{"formula": "Fe3Pt2Mn3", "sg": "R-3m, no. 166", "case": "at 1.5 gigapascals", "xc": "PBEsol", "remark": "not the ground state", "magnetic moment [μB/atom]": 2.0}